Q: What does r²SCAN+rVV10 give for a (0001)-cut slab of B4 (wurtzite, P63mc) AlN with 6 cationic layers and vacuum on both sides (2×2 cell, adsorbates: OH⁻ (positive face) and H⁺ (negative face), coverage 1 per 33 Å² on each face) (remark: not checked against measurements; it may have no barrier to the lower form; only metastable)?
A: The average bond length of oxygen bonded to 4 cations within the film is 1.92 angstrom and the mean Bader charge on O with 4 cation neighbors, film interior is -1.75 e.